formula	symmetry	theory	remark	energy relative to the composition-weighted average of PtAg3 and PtAu3 in their Pm-3m forms [meV/atom]
PtAg2Au	P4/mmm	DFT (LDA)	doubtful: the cell and its end members may not have kept one structure	-35.51